Simulation summary

Crystal & Space group & System & Theory & Electron work function [eV] \\
\hline
Zr$_{2}$ZnSi & Amm2 & (010) slab, 3.8 Å thick layer & vdW-DF3-opt2 & 3.99 \\